Calculated properties

Task: estimate the MS-PBEl result for In4GeS3 in I4/mmm, No. 139.
Answer: DOS near EF (about ±0.2 eV) 0.256 states/eV per atom